{"compound": "(0001) VPd3 surface", "space_group": "P6_3/mmc, #194", "system": "4.4 Å thick", "method": "DFT-PBEsol", "calculated E_gap [eV]": 0.00}
{"compound": "(10-10) Ca3PdIn3Ge2 surface", "space_group": "P-62m, #189", "system": "18.9 Å thick", "method": "DFT-HSE06", "calculated E_gap [eV]": 0.00}
{"compound": "(1 1 0) full-Heusler Sr2AuBi surface", "system": "5.6 Å thick", "method": "DFT-HSE06", "calculated E_gap [eV]": 0.56}
{"compound": "L12 Ni3Ge", "space_group": "Pm-3m, #221", "method": "AM05", "calculated E_gap [eV]": 0.00}
{"compound": "Zr4InGeN2", "space_group": "P-6m2", "method": "HISS", "calculated E_gap [eV]": 0.00}
{"compound": "MgCd2SSe2", "space_group": "Imm2, #44", "method": "HLE17", "calculated E_gap [eV]": 2.18}
{"compound": "(1 0 0) ZrTaSi surface", "space_group": "P4/nmm, #129", "system": "5.7 Å thick", "method": "DFT (LDA)", "calculated E_gap [eV]": 0.00}
{"compound": "Hf4GaSnN2", "space_group": "P-6m2", "system": "(11-20) surface, 8.0 Å film", "method": "DFT-PBEsol", "calculated E_gap [eV]": 0.00}